Crystal & Space group & System & Functional & Result \\
\hline
Ge2Sb4STe7 & Cm & neutral Te vacancy (site 2 of 7), 42-atom cell & HSE06 & calculated electronic gap between occupied and empty levels 0.000 eV \\
orthorhombic BaO₃ (010) & Aea2 & 7.1 Å thin film & HSE06 & CBM depth below vacuum 0.92 eV \\